First-principles data

ZrRh2Li [P4/mmm, tetragonal], +1.2% shear strain between [110] and [001]
functional: GGA-PBEsol
lowest zone-centre optic mode frequency (negative when imaginary): 121.8 cm^-1

BAl6P6As [R3m, rhombohedral]
functional: HSE
calculated bandgap energy: 1.42 eV